DFT results

diamond-cubic Ge (Fd-3m), Pt on Ge's site, at the measured lattice, charge +1, spin 1/2, about C3v symmetry, nucleus: Ge with 4 Ge at 2.45 Å, 6.14 Å from the atom with the most spin, mean of 3 alike by HSE06 hybrid DFT (remark: sensitive to the k-mesh; rough, as it's sensitive to the k-mesh; the isotropic part lacks core polarization) → ⁷³Ge principal hyperfine coupling constant of smallest magnitude -14.0 MHz, intermediate-magnitude principal value of the ⁷³Ge hyperfine tensor -14.3 MHz, largest-magnitude principal value of the ⁷³Ge hyperfine tensor -18.2 MHz